{"compound": "HfO2(-111) (monoclinic, hydroxylated, 2.3 terminal OH nm⁻² + 2.3 bridging OH nm⁻²)", "system": "I atom (bonded to Ti, and to Hf of the surface; one of 3 alike) of intact adsorbed TiI4, coverage 0.76 per nm²", "method": "PBEsol ΔSCF on r2SCAN+rVV10 geometries", "remark": "its lab check passed, but had no case like this; a bond of the surface opens", "core-level I 3d5/2 binding energy (from the vacuum level of the adsorbate-free surface, calibrated to one measured line) [eV]": 624.58}
{"compound": "vapor-phase conversion of TiI4 and In(CH3)3 into Ti(CH3)I3 and In(CH3)2I by exchange of ligands", "method": "ωB97X-D3(BJ)", "reaction entropy at 298 K and 1 bar [J/(mol K)]": 11.6, "zero-point contribution to the reaction enthalpy [kJ/mol]": 0.4}
{"compound": "trigonal W2C", "space_group": "P-31m", "system": "V_C–O complex, the lowest of the inequivalent C sites, O next to 4 W and 2 C, including the vacancy's formation, O taken from H2O with release of H2, removed C referred to the pure element", "method": "r2SCAN+rVV10 on rescaled r2SCAN geometries", "remark": "not checked against measurements", "solution energy (without zero-point energy) [eV]": 1.28, "solution energy (with zero-point energy from r2SCAN) [eV]": 1.10}
{"compound": "clean β-Ga2O3(010) surface", "system": "ligand transfer O* + TiF4 → O-TiF3* + F*, which hands F to a top Ga atom (originally bonded to 3 O), 1.37 nm² cell", "method": "r2SCAN+rVV10", "remark": "the surface is metastable, as it has a lower form", "length of the new F-Ga bond in the product [Å]": 1.74, "length of the new Ti-O bond in the product [Å]": 1.80}
{"compound": "vacant Si site near the SiO2/Si(001) interface (structural model 3)", "system": "4.9 Å into the Si from interface 1, at a site bonded to 4 Si", "method": "HISS", "remark": "one site in one model; a nearby site is lower; a lower state of another sort isn't counted; a broken-symmetry spin state; the same calculation in HSE06 missed its lab check", "transition level above valence band of Si (+1/0) [eV]": 0.23, "transition level above valence band of Si (0/-1) [eV]": 1.00}
{"compound": "(0001) face of wurtzite-structure ZnO after hydroxylation, carrying 5.6 OH bridges per nm²", "system": "C atom (in CHO; bonded to H and O, and to O of the surface) of reacted HCOOH (split into OH (on Zn) and CHO (on O and Zn)), coverage 0.92 per nm²", "method": "HSE06 ΔSCF on r2SCAN+rVV10 geometries", "remark": "the slab has an unscreened polarization field; the slab's own field lowers the top's lines by roughly 0.2 eV against the substrate's; other products may be lower; less sure, as electrons probably drifted into a level that the hole pulls down", "core-level C 1s binding energy (from the vacuum level of the adsorbate-free surface, calibrated to one measured line) [eV]": 292.24}
{"compound": "gallium zinc oxide (amorphous, 5 Ga per 1 Zn)", "system": "O atom (of a hydroxyl; neighbours Ga at 1.88 Å (which has 5 O), Ga at 2.09 Å (5 O); H at 0.990 Å; 0.99 Å from the defect) at interstitial H (charge -1; as a hydroxyl; nearest metals Zn at 2.3 Å, Ga at 2.3 Å, Ga at 2.4 Å, Ga at 2.7 Å and Ga at 3.0 Å)", "method": "LAK ΔSCF on r2SCAN geometries", "remark": "a learned potential made the glass; metals trap two of the electrons; includes a lasting rearrangement of the glass; without the cell's charged background, about 0.2 eV higher per unit of positive charge", "core-level O 1s binding-energy shift (relative to its element's mean in the defect-free film) [eV]": 1.12}
{"compound": "gaseous NFCl", "system": "name: chlorofluoronitrogen", "method": "G0W0@ωB97X-D3(BJ)//ωB97X-D3(BJ)", "remark": "not checked against measurements", "binding energy of occupied level 13 (counted from the highest, with levels of like energy grouped) [eV]": 24.2, "binding energy of occupied level 14 (counted from the highest, with levels of like energy grouped) [eV]": 29.1, "binding energy of occupied level 15 (counted from the highest, with levels of like energy grouped) [eV]": 29.6, "binding energy of occupied level 16 (counted from the highest, with levels of like energy grouped) [eV]": 39.7}
{"compound": "rhombohedral Sb2Te3", "space_group": "R-3m", "system": "tetradymite structure, in tension along [0001], other stresses relaxed", "method": "rev-vdW-DF2", "true tensile stress (at 10% tensile strain) [GPa]": 1.22, "true tensile stress (at 11% tensile strain) [GPa]": 1.26, "true tensile stress (at 11.6% tensile strain) [GPa]": 1.25, "true tensile stress (at 12.5% tensile strain) [GPa]": 1.25, "true tensile stress (at 15% tensile strain) [GPa]": 1.18}
{"compound": "HfZrO4", "space_group": "Pc", "system": "(Si_{Hf} + Si_{Hf}) complex, polar orthorhombic phase, Hf and Zr in alternate (001) planes, charge +1, spin 1/2, about C1 symmetry, nucleus: Zr with 7 O at 2.04 to 2.33 Å, 2.33 Å from the atom with the most spin", "method": "PBEsol on HSE06 geometries", "remark": "a lower, rearranged state exists; the isotropic part lacks core polarization", "axial ⁹¹Zr hyperfine coupling b (A∥ = a + 2b) [MHz]": 0.32}
{"compound": "Si dangling bond (backed by two O and one Si) with added CH3 near the interface of SiO2 on Si0.75Ge0.25(110) strained to Si", "system": "1.4 Å into the amorphous SiO2 from interface 1", "method": "DFT-HSE06", "remark": "one site in one model", "net spin moment (charge state 0) [μB]": 0.00}
{"compound": "hydroxylated α-Al2O3(0001) (15.3 bridging OH/nm²)", "system": "band of the O-H stretch of weakly hydrogen-bonded OH bonded to two Al (the higher in wavenumber of 2 such; one mode per cell) at the reacting site before the step O-SiMe3* + AlMe3 → O-AlMe2* + SiMe4 (earlier: SiMe3(NMe2) binds at O-H and loses NMe2 as HNMe2), 1.4 nm² cell", "method": "r2SCAN+rVV10", "mean length of the stretching bonds [Å]": 0.955, "Cartesian force constant between the bond's two atoms (along the bond) [eV/Å²]": 51.3, "hydrogen-bond length from H to C [Å]": 2.22}
{"compound": "an extra Ge atom in amorphous Si2N2O", "system": "charge 0, mean over cells' lowest sites", "method": "r2SCAN+rVV10 on r2SCAN geometries", "remark": "not checked against measurements; a learned potential made the glass; the guest binds to a flaw of the glass in some cells", "solution energy (against bulk Ge) [eV]": 1.39, "solution energy (against a free Ge atom) [eV]": -2.66}
{"compound": "alpha-quartz SiO2", "space_group": "P3_221", "system": "(Hf_{Si} + Li_{i}) complex, charge 0, spin 1/2, about C2 symmetry", "method": "PBEsol on HSE06 geometries", "remark": "this charge is never the stable one", "net spin on all the Hf atoms [electrons]": 0.51, "net spin on all the Li atoms [electrons]": 0.01, "net spin on all the O atoms [electrons]": 0.43, "net spin on all the Si atoms [electrons]": 0.05}
{"compound": "bare α-MoO3(010)", "system": "ligand transfer O* + POCl3 → O-POCl2* + Cl*, which hands Cl to a top Mo atom (originally bonded to 6 O), 1.29 nm² cell", "method": "RPBE//r2SCAN+rVV10", "remark": "not checked against measurements; the slab may be too thin", "activation barrier (from the adsorbed state) [eV]": 2.67, "transition-state energy (relative to the separated reactants) [eV]": 3.01, "reverse barrier [eV]": 1.45, "overall barrier (largest rise from any state to a later one) [eV]": 3.01}
{"compound": "intergranular diffusion of Ti along the Σ5 (001) twist grain boundary of fcc Ir", "method": "DFT-r2SCAN", "remark": "this method missed its lab check", "segregation energy from its most stable site in bulk Ir (negative if bound) [eV]": -0.18}